Computed values

formula  space group  system  method  remark  result
MoO2I2* → MoOI2* + O* on Mo(110) precovered with 23.2 B/nm²  -  supercell area of 1.12 nm²  harmonic transition-state theory on RPBE//rev-vdW-DF2  the path may rise further; only an estimate, as no saddle converged; may be too fast, as any rise to the separated fragments isn't counted  log10(k1/s⁻¹), forward step, T = 200 °C 7.7; log10(k1/s⁻¹), forward step, T = 300 °C 8.5; log10(k1/s⁻¹), forward step, T = 400 °C 9.0; reactive sticking coefficient at 300 °C (log10) -6.0
a-C:H with 36 at.% H (modeled as C96H54)  -  one NO molecule, bottleneck of one supercell, 26-atom C ring, centered 1.38 Å from the nearest atom of the pristine host, shortest guest–host distance 1.56 Å for N···H  PBE0-D3(BJ) on r2SCAN+rVV10 geometries  not checked against measurements; the glass is a bond-switching model; the search can miss sites where the gas takes an electron or reacts; the barrier is only a lower bound for its path  energy barrier for permeation from the gas phase to the highest saddle point on the most favourable path through the glass 1.71 eV; energy barrier for diffusion along the easiest path through the glass (highest point minus lowest-energy site) 1.97 eV
clean monoclinic ZrO2(001) surface  -  surface Zr atom (bonded to 5 O; 0.9 Å below the surface's top heavy atom; one of 4 alike)  r2SCAN+rVV10  the surface is metastable, as it has a lower form  minimum bond distance r_min(Zr–O) 1.97 Å; longest Zr–O bond 2.29 Å
baddeleyite-type HfO2 (P21/c) containing compensating V_O on 1.56% of the O sublattice and 6.25% Al (cation basis) that fills in turn neighboring cation planes whose normal is the polar phase's b axis  -  relaxed lattice, Hf30Al2O63 simulation cell  HSE06  -  average clamped static dielectric constant 16.9; lowest principal low-frequency permittivity at constant strain, electronic plus ionic 14.6; intermediate principal low-frequency dielectric constant at constant strain, ionic plus electronic 17.3; largest principal static dielectric constant at fixed strain 18.8
diamond cubic Si  Fd-3m  interstitial Au, charge 0, spin 1/2, about Td symmetry, nucleus: Si with 4 Si at 2.34 to 2.35 Å, 4.83 Å from the atom with the most spin, mean of 4 alike  DD-PBE0 on HSE06 geometries  this charge is never the stable one; probably depends on the cell's size  site spin magnetisation (Voronoi-cell integration) 0.036 electrons
otherwise H-covered 4H-SiC(000-1)  -  reaction H(g) + CH3* → CH4(g) (abstraction by a radical) at a surface C atom, a neighbouring C bears H, 0.98 nm² cell  transition-state theory on HSE06-D3(BJ)//r2SCAN+rVV10  r2SCAN+rVV10 missed its lab check on barriers  log10(r/s⁻¹) per free site from the gas at 1 Torr and 1100 °C 1.2; log10(r/s⁻¹) per free site from the gas at 1 Torr and 1350 °C 1.9; log10(r/s⁻¹) per free site from the gas at 1 Torr and 1600 °C 2.4
reaction AlH(hfac)* → Al(hfac)* + H* on Al-terminated θ-CuAl2(001)  -  hfac: hexafluoroacetylacetonate  harmonic transition-state theory on optB88-vdW//rev-vdW-DF2  the same calculation in rev-vdW-DF2 missed its lab check on barriers; the saddle has no imaginary mode on a rigid slab  log10(k1/s⁻¹), forward step, T = 200 °C 2.3; log10(k1/s⁻¹), forward step, T = 300 °C 4.2; log10(k1/s⁻¹), forward step, T = 400 °C 5.5; log10(k_rev/s⁻¹) at 300 °C, per site at unit coverages 10.3
gas-phase reaction Ru(C2H5)Cp(CO)2 + cyclo[OSiH2OSiH2OSiH2OSiH2] → Ru(OSiH2OSiH2OSiH2OSiH2CH2CH3)Cp(CO)2  -  second reactant: a molecular model of a siloxane ring of four Si; surface modeled: silica  PBE0-D3(BJ)//ωB97X-D3(BJ)  not checked against measurements; part of the path wasn't followed, so the barrier may be higher  enthalpic barrier at 298 K from infinitely separated reactants along the singlet reaction path 237.5 kJ/mol
surface reaction RhCl2(ads) + H(ads) → RhCl(ads) + HCl(ads) on the Si-terminated (011) surface of MnP-type RhSi (lattice parameters b < a < c)  -  -  harmonic transition-state theory on RPBE//rev-vdW-DF2  no saddle was found on the path  log10 k_fwd (s⁻¹ per site, unit coverages) at 200 °C 7.2; log10 k_fwd (s⁻¹ per site, unit coverages) at 300 °C 8.6; log10 k_fwd (s⁻¹ per site, unit coverages) at 400 °C 9.6; log10(k_rev/s⁻¹) at 300 °C, per site at unit coverages 12.7
C replacing one Se atom in isolated 1L puckered SnSe  -  -  HSE06  depends on the cell's size; one charge is never the lowest in HSE06 (negative U); an unsure charge correction; a charge is only barely stable; such values missed their lab check  (+1/+2) charge transition level above the VBM 0.24 eV; (+1/+2) charge transition level below the CBM 1.36 eV; ε(+2/+1) vs. vacuum -4.53 eV
RuCp2 adsorbed on bare NiAl(110)  -  undissociated, 1.08 molecules/nm²  vdW-DF2  the same calculation in r2SCAN+rVV10 missed its lab check  adsorption energy, defined as E(adsorbate/surface) − E(surface) − E(free adsorbate) -0.52 eV
(2×1) phase of Cl-covered Ge(001)  -  reaction SiH4(g) + Cl* → SiH3* + HCl(g) (exchange with a surface group; the two bonds swap partners) at a surface Ge atom, 2.56 nm² supercell  HSE06-D3(BJ)//r2SCAN+rVV10  not checked against measurements  ΔE‡ (from the adsorbed state) 1.48 eV; energy of the transition state above the separated reactants 1.31 eV; Ea,rev (from adsorbed products) 1.40 eV; overall energy barrier including desorption (largest rise from any state to a later one) 1.48 eV
amorphous InGaZnO4  -  Zn atom (neighbours O at 1.98, 2.00 and 2.00 Å; H at 1.66 Å; nearest metal Zn at 2.66 Å; 1.66 Å from the defect) at an O vacancy holding two H (charge +2; as one H on metal and a hydroxyl; the missing O was bonded to 1 Ga and 3 Zn; nearest metals Zn at 1.8 Å, Zn at 1.9 Å, Zn at 2.7 Å, Ga at 3.1 Å and In at 3.4 Å)  HSE06 ΔSCF on r2SCAN geometries  not checked against measurements; a learned potential made the glass; without the cell's charged background, about 0.2 eV higher per unit of positive charge  zinc 2p core-level binding energy minus its mean value in the film without defects 0.45 eV
monoclinic hafnia  -  complex of a calcium atom occupying a hafnium lattice site and a nitrogen atom occupying an oxygen lattice site, charge +2, at a 3-fold site of O, C1 symmetry, local vibrational mode: the 2nd highest of 2, an asymmetric O-N-O stretch  HSE06 at r2SCAN's lattice  its lab check passed, but had no case like this  harmonic frequency ω 1008 cm⁻¹
α-cristobalite SiO2(101) with 4.9 single silanols per nm²  -  reaction O-Mo(NMe2)3* → O-Mo(NMe2)(NMeCH2)* + HNMe2 (hydrogen transfer between ligands; following O-H* + Mo(NMe2)4 → O-Mo(NMe2)3* + HNMe2; the grafted Mo is bonded to one O of the surface), 1.63 nm² cell  ωB97M-V//r2SCAN+rVV10  not checked against measurements  ΔE_rxn (separated products) 1.40 eV; E_rxn, adsorbed final state, no desorption 0.30 eV; product desorption energy 1.10 eV
clean Ru(0001)  -  reaction HfCl4 → HfCl3* + Cl* at a full inhibitor layer of 1-hexyne (bound by BuCCH → C6H9* + ½ H2; 6.3 per nm²), in-plane cell area 1.57 nm², pressure of the gas 10 Pa  transition-state theory on r2SCAN+rVV10  not checked against measurements; from a constrained structure, not a true saddle; the inhibitors move aside, over an unknown barrier; with estimated vibrations  Arrhenius activation energy for reaction from the adsorbed state (250 °C) 6.35 eV; log10 of the frequency factor for reaction of the adsorbed molecule in s⁻¹ at 250 °C 12.0; lg(k/s⁻¹) for the reaction starting from the adsorbed state, 250 °C -49.2; decadic logarithm of the reaction probability per incident molecule at 250 °C -63.5